Formula	Case	Method	Remark	Result
interstitially incorporated In in amorphous NbN	initially placed in the largest voids and relaxed, averaged over sites	RPBE on r2SCAN geometries	the same calculation in r2SCAN missed its lab check; a learned potential made the glass; other atoms move most in some hops; the glass settled further at some sites; single hops understate the barrier to diffusion	barrier of the easiest single hop 1.78 eV
an extra Si atom in amorphous Mo2C	relaxed from the largest voids, mean over sites	PBEsol on r2SCAN geometries	the same calculation in r2SCAN missed its lab check; a learned potential made the glass; other atoms move most in some hops; some hops don't start from their lowest state; single hops understate the barrier to diffusion	barrier of the easiest single hop 1.15 eV; solution energy at the easiest hop's saddle (against bulk Si) 1.35 eV